Simulation summary

HSE06 hybrid DFT run on wurtzite AlN [P63mc], Si on Al's site next to Ti on Al's site, charge 0, spin 1, about C1 symmetry, nucleus: N with 3 Al at 1.84 to 1.85 Å and 1 Ti at 2.18 Å, 2.18 Å from the atom with the most spin finished: ¹⁴N principal hyperfine coupling constant (smallest in magnitude) = -1.97 MHz, nitrogen-14 hyperfine interaction tensor eigenvalue with the middle absolute value = -2.49 MHz, ¹⁴N HFC tensor principal value of greatest magnitude = -2.98 MHz, core polarisation term of the ¹⁴N isotropic HFCC = -0.04 MHz
rev-vdW-DF2 run on Si3H8 adsorbed on Si-terminated C54-TiSi2(111) precovered with 3.9 (Cp) per nm², 1.82 nm² cell (remark: this method missed its lab check on clean surfaces; it may split as it lands; the layer has a lower arrangement that the search missed) finished: ΔE_ads (negative for stable adsorption) = -0.45 eV
ωB97M-V/SMD//B3LYP-D4 run on second intermediate in the aqueous cleavage of the Si-O bond of SiF3-OGa(OH)2(H2O) (a cluster model of a silicate of Ga) by acid hydrolysis with H3O⁺, 3 further explicit waters, etchant at 1 mol/L, associative path; at this point: adduct finished: bond order (Wiberg) of the Si–O linkage to the departing fragment = 0.78, intrinsic atomic orbital (IAO) charge on the Si center = 1.97 e, IAO partial charge of the leaving oxygen atom = -1.03 e
r2SCAN+rVV10 run on (2×1)-reconstructed Si0.5Ge0.5(100) with each dimer atom capped by a single Cl, F atom (bonded to Si of the surface; F-surface Si 1.61 Å) of reacted F2 (split into 2 × F (on Si)), coverage 0.82 per nm² (remark: one random arrangement of the alloy; other products may be lower) finished: height h above the top non-H atom of the adsorbate-free slab = -0.3 angstrom
RPBE on r2SCAN geometries run on orthorhombic SiTi [Pnma, orthorhombic], W dissolved, rich limits set by the pure elements or spontaneous vacancies, ignoring other compounds (remark: the same calculation in r2SCAN missed its lab check) finished: activation energy for Ti-vacancy-mediated diffusion at equilibrium under Ti-rich conditions, referenced to the most stable site = 6.62 eV, Q (V_Ti mechanism, equilibrium, Si-rich, from the most stable site) = 5.15 eV
HSE06 on r2SCAN geometries run on amorphous In-Ga-Zn oxide (In:Ga:Zn = 1:2:1), Ga atom (bonded to 4 O; 2.68 Å from the defect) at interstitial H (charge -1; as a hydroxyl; nearest metals In at 2.6 Å, In at 2.6 Å, Ga at 2.7 Å, Ga at 2.8 Å and Ga at 3.0 Å) (remark: such values missed their lab check; a learned potential made the glass; metals trap two of the electrons, and in HSE06 such forms are almost never as stable as charge +1; includes a lasting rearrangement of the glass) finished: ⁷¹Ga quadrupolar coupling constant C_Q = 22.9 MHz
r2SCAN meta-GGA run on cubic CSi [F-43m, cubic], Fe_Si at the C-core Lomer edge dislocation, Burgers vector 1/2⟨110⟩, line along ⟨110⟩, glide plane (001), core structure: 5/7 ring, one defect per 12.3 Å of line (remark: the crystal between the cell's cores is strongly sheared) finished: shortest interatomic distance from Fe in the bulk crystal (charge state -1) = 2.00 angstrom, Löwdin atomic charge on Fe in the bulk (q = -1) = 1.36 e, m_Hirshfeld(Fe) in the bulk, q = -1 = 3.64 μ_B
r2SCAN meta-GGA run on Ir atom inserted into amorphous WO3, charge +2, mean over cells' lowest sites (remark: this method missed its lab check; a learned potential made the glass; charge or spin leaves the guest in some cells) finished: d_min(Ir–X), X = any neighbouring atom = 1.94 angstrom